DFT results

r²SCAN run on CaZr5O11 (space group Cmcm, #63) (remark: with a line 97% as strong at 172 cm⁻¹) finished: position of the strongest Raman peak above 50 cm⁻¹ = 619 cm^-1